RPBE at r2SCAN's lattice gives a lanthanum-on-aluminum substitution adjacent to a carbon-on-aluminum substitution in α-aluminum oxide (charge 0, C1 symmetry) an average distance between the defect C atom and 2 neighboring O atoms of 1.343 Å. ωB97M-V/C-PCM//B3LYP-D4 gives the breaking of the Si-Ge bond in a cluster model of SiGe, Si(OH)F2-GeH3, on reaction with HF2⁻ in the aqueous phase (3 further explicit waters, etchant at 1 mol/L, associative path) (remark: this method missed its lab check; the change with temperature is unreliable; ωB97M-V's barriers for Ge and SiGe are far above those from measured etch rates) a common logarithm of the transition-state theory (TST) rate per bond per second in 1 molar etchant at 80 °C of 5.8. HSE06 on r2SCAN+rVV10 geometries predicts that polar o-phase (Pca21) Hf0.5Zr0.5O2 containing uncompensated O vacancies at a site concentration of 3.12% ((111) film at 0% biaxial strain, one quasi-random Hf16Zr16O62 cell, lowest unconstrained path found for polarization reversal in 32 formula units) has a calculated bandgap (at the transition state) of 2.56 eV. HSE06 ΔSCF on r2SCAN+rVV10 geometries predicts that a Cl atom (bonded to P, and to Hf of the surface; one of 2 alike) of intact adsorbed PCl3 on hydroxylated monoclinic HfO2(-111) surface (2.3 terminal OH/nm², 2.3 bridging OH/nm²) (coverage 0.76 per nm²) (remark: not checked against measurements; at best metastable, as a reacted form is lower) has a Cl 2p3/2 BE shift (reference: Cl attached to P in PCl3 vapor) of -0.83 eV. TASK on r2SCAN geometries gives ZnSe (F-43m) with Al replacing 1.56% of the Zn atoms (3.4×10²⁰ cm⁻³) (periodic array of neutral dopants, at the undoped r2SCAN lattice, no spin-orbit coupling) (remark: the same calculation in HSE06 missed its lab check) a calculated electron-induced band gap change in the pristine host (jellium model, equal carrier density) of -0.018 eV, a blue shift of the absorption edge of the undoped host at the same electron concentration in jellium of 0.831 eV, an optical mass of the pristine host at the same free-electron density with compensating jellium of 0.320 m_e and a bare free-carrier plasmon energy of the impurity-free host with the same number of added electrons in jellium of 1.22 eV. LDA on r2SCAN+rVV10 geometries gives an orthorhombic (Pca2_1) Hf0.5Zr0.5O2(001) ferroelectric capacitor with W(110) electrodes at zero bias (8 cation planes thick, ordered alloy, bcc W strained to fit the film, abrupt single-domain model, polarization counted from cubic fluorite, with Hf in place of all the outermost cations at its top interface, polarized away from the top interface) (remark: the same calculation in HSE06 missed its lab check) an electron Schottky barrier height with polarization pointing away from the interface of 1.18 eV, an electron barrier height for polarization directed toward the interface of 1.70 eV, a hole barrier height for polarization directed away from the interface of 2.82 eV and a p-type SBH (polarization into the interface) of 2.30 eV. rev-vdW-DF2 gives the reaction SiH3N(CH3)2* → N(CH3)2* + SiH3* on Si-terminated PtSi(011) (axes b < a < c) precovered with 3.8 CH3 per nm² (1.58 nm² cell) (remark: this method missed its lab check on clean surfaces' barriers) an ETS − EIS, with the adsorbed reactant as initial state of 0.38 eV and a coverage-induced shift of the transition-state energy from its clean-surface value, both relative to the gas phase of 0.27 eV. PBEsol on HSE06 geometries gives Sr on Ga's site in wurtzite GaN (space group P63mc) (charge 0, spin 1/2, about Cs symmetry, nucleus: Ga with 4 N at 1.92 to 1.96 Å, 1.96 Å from the atom with the most spin, mean of 2 alike) (remark: the isotropic part lacks core polarization) an isotropic hf interaction constant a of ⁶⁹Ga of -56.3 MHz and a ⁶⁹Ga anisotropic hyperfine parameter b (A∥ = a + 2b) of -1.26 MHz. PBEsol + harmonic transition-state theory on rescaled r2SCAN geometries and vibrations gives N_i migration in niobium monocarbide (NbC) (space group Fm-3m, no. 225) (under 1 bar of N2, as if the solution stayed dilute and no compound formed) (remark: not checked against measurements; the defect's cell may have distorted, which slightly raises its energy; the barrier differs much at the rougher settings that chose the path) a base-10 logarithm of the permeability in atoms per meter per second at 100 °C of -44.1, a base-10 logarithm of the permeability in atoms per meter per second at 400 °C of -16.4 and a base-10 logarithm of the permeability in atoms per meter per second at 800 °C of -3.4. r²SCAN gives interstitial O in amorphous InGaZnO4 (at a site where it rests at charge 0 as a peroxide ion, with O bonded to Ga at 1.87 Å, Zn at 2.24 Å, and O bonded to Zn at 2.02 Å, Zn at 2.17 Å, In at 2.31 Å) (remark: a learned potential made the glass; not checked against measurements, and a related check on crystals missed; a single hole may be bound too weakly; one site in one model; includes a lasting rearrangement of the glass) an effective correlation energy U_eff of -0.12 eV. r2SCAN+rVV10 gives Al(NMe2)3 adsorbed on bare monoclinic ZrO2(-111) (coverage 0.75 per nm², intact) (remark: not checked against measurements; counts from the monomer, though the vapour can be largely dimers) an adsorption energy (negative if bound) of -4.02 eV. BEEF-vdW on rev-vdW-DF2 geometries predicts that an ordered monolayer of the thiol C12H26S (R-SH → RS* + ½ H2, R = dodecyl) on bare Ni(111) substrate (5.5 molecules per nm², 2 per cell) (remark: this kind of calculation missed its lab check; such changes were mostly too negative; not fully relaxed) has an overlayer-induced change in work function ΔW of -1.55 eV. HSE06 ΔSCF on r2SCAN geometries gives a Ga atom (neighbours O at 1.83, 1.83, 1.86 and 1.90 Å; nearest metal Ga at 3.07 Å) in Ga2O3 (amorphous) (defect-free, quenched sample 5) (remark: not checked against measurements; a learned potential made the glass) a gallium 2p core-level binding energy minus its mean value in the film without defects of 0.13 eV. HSE06 on r2SCAN geometries gives a Zn atom (bonded to 4 O at 1.92 to 2.05 Å) in amorphous oxide with a metal composition of In:Ga:Zn = 1:3:6 (defect-free, quenched sample 8) (remark: such values missed their lab check; a learned potential made the glass) a C_Q (e²qQ/h) of ⁶⁷Zn of 17.6 MHz. binary-encounter-Bethe (BEB) theory on G0W0 levels//ωB97X-D3(BJ) predicts that gaseous AlMe2(OH2) (name: aquadimethylaluminium) (remark: not checked against measurements) has an electron energy at the peak of the ionisation cross section of 64 eV. r²SCAN predicts that an oxygen monovacancy adjacent to a magnesium-on-hafnium substitution in ordered Hf0.5Zr0.5O2 (space group Pc, no. 7) (an ordered alloy, in its lowest form at each charge) (remark: not checked against measurements) has a (0/-) defect level above the top of the valence band of 3.61 eV, a pressure dependence of the (0/-1) level above EV, d(ET − EV)/dP of 1 meV/GPa and a pressure coefficient of EC − ε(0/-1) of 12 meV/GPa. r²SCAN predicts that a gadolinium-on-strontium substitution in cubic STO (space group Pm-3m, no. 221) has a net atomic charge of Gd from Bader analysis, defect charge state +1 of 2.24 e. LC-ωPBE-D3(BJ)/SMD//B3LYP-D4 gives the hydrolytic cleavage in water of the silicon–chlorine bond on a halogen-etched silicon surface modeled as a Si(SiH3)3–Cl cluster (no further explicit waters, etchant at 1 mol/L, direct path with no adduct) (remark: this method missed its lab check; the change with temperature is unreliable) a per-bond log10 TST rate (rate in s⁻¹) in water alone at T = 80 °C of -4.7 and a per-bond log10 TST rate (rate in s⁻¹) in water alone at T = 160 °C of -2.2. LAK on r2SCAN geometries predicts that a Ga atom (bonded to 4 O; to 5 O without the defect; 3.01 Å from the defect) at interstitial H (charge -1; as H on metal; nearest metals Ga at 1.9 Å, In at 1.9 Å, Ga at 3.0 Å, Ga at 3.2 Å and Ga at 3.3 Å) in amorphous oxide with a metal composition of In:Ga:Zn = 2:3:1 (remark: such values missed their lab check; a learned potential made the glass; usually not the lowest form at this charge) has a C_Q(⁷¹Ga) of -7.6 MHz. r2SCAN with HSE06 band edges + a polaron self-interaction correction predicts that Ba on B's site in Al7BN8 (space group Cm) (an ordered alloy) (remark: not converged with the cell's size; such peaks were too low in GaN; this method missed its lab check on levels) has a peak photon energy emitted if electron capture by the 0 charge state is radiative of 3.09 eV. r2SCAN+rVV10 predicts that the band of the O-H stretch of OH bonded to Zr (the highest in wavenumber of 3 such; one mode per cell) at the reacting site before the step Zr-O-H* + HfCl4 → Zr-O-HfCl3* + HCl (earlier: ZrCl4 binds at O-H and loses Cl as HCl, then H2O replaces the grafted group's Cl with OH, releasing HCl (three times)) on α-cristobalite SiO2(101) surface with 4.9 single silanol groups per nm² (1.6 nm² cell) (remark: such values missed their lab check in r2SCAN+rVV10) has a harmonic normal-mode frequency of 3917 cm⁻¹, an anharmonic wavenumber estimated from a Morse potential of 3732 cm⁻¹ and a harmonic frequency with H replaced by D of 2856 cm⁻¹. r²SCAN gives GaN (P63mc) with Sn on 2.78% of the N sites (1.2×10²¹ cm⁻³) (periodic array of neutral dopants, at the undoped r2SCAN lattice, no spin-orbit coupling) (remark: not checked against measurements) a total magnetization per dopant atom of 0.99 μ_B, an on-site magnetic moment of tin of 0.29 μ_B and a local magnetic moment on the neighbors of Sn of 0.16 μ_B. LAK on r2SCAN geometries gives an In atom (bonded to 5 O; 2.90 Å from the defect) at an O vacancy (charge +2; the missing O was bonded to 1 In and 2 Ga; nearest metals Ga at 2.6 Å, In at 2.7 Å, In at 2.9 Å, Ga at 2.9 Å and Ga at 3.5 Å) in a-InGaO (In:Ga = 2:1) (remark: such values missed their lab check, which had only other elements; a learned potential made the glass; includes a lasting rearrangement of the glass; the sign means little, as η is near 1) a quadrupole coupling constant C_Q of ¹¹⁵In of 220 MHz. HSE06 + transition-state theory with r2SCAN prefactors gives an O vacancy holding one H in amorphous SnO2 (mean over sites) (remark: a learned potential made the glass; not checked against measurements; in r2SCAN it would probably ionise first at some sites) a log₁₀ Γ (Γ in s⁻¹), minimum-barrier H hop between metal sites, charge +1, T = 100 °C of -7.7, a log₁₀ Γ (Γ in s⁻¹), minimum-barrier H hop between metal sites, charge +1, T = 250 °C of -1.7 and a log₁₀ Γ (Γ in s⁻¹), minimum-barrier H hop between metal sites, charge +1, T = 400 °C of 1.7. B2GP-PLYP-D3(BJ)//ωB97X-D3(BJ) predicts that the gas-phase ion-pair process e⁻ + Ru(PF3)5 → Ru(PF3)4⁺ + PF3⁻ + e⁻ (remark: not checked against measurements; the double hybrid and the other functionals disagree) has a thermodynamic threshold energy at 0 K of 10.20 eV. r2SCAN+rVV10 predicts that Ni at the coincidence interface between Cu(111) and bilayer graphene (most stable site, one solute atom per 0.66 nm², matched at 12:13 surface cells, rotated by 16.1°, graphene strained by -1.5% and -1.5%) (remark: an idealized interface, with no sites tried inside the graphene) has a nearest Cu neighbor distance of the Ni solute of 2.47 Å, a Bader charge on the Ni solute atom of -0.06 e and a Voronoi volume of the Ni solute of 11.0 Å^3. r²SCAN gives interstitial H in non-crystalline Sn-Zn oxide of metal ratio Sn:Zn = 2:1 (charge +1, as a hydroxyl whose O is bonded to Sn at 2.12 Å, Sn at 2.13 Å, with the next O 1.73 Å from H) (remark: a learned potential made the glass; this method's wavenumbers just missed their lab check) an O-H stretching vibration wavenumber without anharmonic correction of 3255 cm⁻¹, an O–H bond distance of 0.989 Å and a QTAIM charge of H of 0.63 e. B3LYP-D4/C-PCM with 12 explicit outer waters predicts that [GeF2(H2O)]⁰(aq) (trigonal pyramidal, singlet) has a mean length of the Ge–F bonds of 1.883 Å, a d_avg(Ge–OH₂) of 1.985 Å, a H-bond count with outer waters (solute as donor) of 2 and a H-bond count with outer waters (solute as acceptor) of 3. harmonic transition-state theory on RPBE//rev-vdW-DF2 predicts that the reaction Al(CH3CH(CH2)CH3)F* → AlF* + CH3CH(CH2)CH3* on Al/Ru-terminated RuAl(110) has a lg(k_fwd/s⁻¹) at 200 °C of 12.6, a lg(k_fwd/s⁻¹) at 300 °C of 12.7, a lg(k_fwd/s⁻¹) at 400 °C of 12.7 and a log10(k_rev/s⁻¹) at 300 °C, per site at unit coverages of 9.9. RPBE//r2SCAN+rVV10 predicts that the removal of one surface atom as GaH3(g) on initially bare GaAs(110), after adsorbing 3.0 H per nm² (1.35 nm² cell) (remark: not checked against measurements; an upper bound) has a minimum removal energy over the sites sampled, any ligands coming from the surface of 2.78 eV. ωB97M-V//ωB97X-D3(BJ) gives the gas-phase dissociative electron attachment e⁻ + HfF4(PMe3) → HfF3(PMe3)⁻ (as loosely held pieces) + F (remark: not checked against measurements) a thermodynamic threshold energy at 0 K of 6.35 eV. r²SCAN predicts that an O atom (bonded to 2 Ga and 1 Zn; 3.00 Å from the defect) at interstitial H (charge +1; as a hydroxyl; nearest metals Ga at 2.3 Å, Zn at 2.3 Å, Ga at 2.6 Å, Ga at 2.7 Å and Ga at 2.8 Å) in a-GaZnO (Ga:Zn = 5:1) (remark: not checked against measurements; a learned potential made the glass; includes a lasting rearrangement of the glass; without the cell's charged background, about 0.2 eV higher per unit of positive charge; with the core hole its sign may differ) has an O 1s BE shift (initial state only) vs. mean O BE of the defect-free film of -0.15 eV and an O 1s binding energy shift in the initial-state approximation, relative to the same atom without the defect of 0.30 eV.